At the DFT-r2SCAN level, a neutral Ni vacancy in IrNiGe2Si2 (R-3m) (24-atom cell, from the pure elements) shows a formation energy of 1.89 eV.
According to DFT-PBEsol, a neutral hydrogen vacancy (V_H) (site 3 of 3) in NaBH3 (P-1) (60-atom host supercell, chemical potentials taken from the elemental phases) has a formation energy of 1.92 eV.
At the DFT-r2SCAN level, a neutral molybdenum vacancy (V_Mo) in WTiMo2Se8 (Imm2) (24-atom host supercell, chemical potentials taken from the elemental phases) (remark: doubtful: it includes the strain energy of another functional's geometry) shows a formation energy of 5.04 eV.
According to DFT-r2SCAN, neutral oxygen in an interstitial position (O_i) in Cd3Zn4S4Se3 (R3m) (42-atom host supercell, chemical potentials taken from the elemental phases) has a formation energy of 0.33 eV.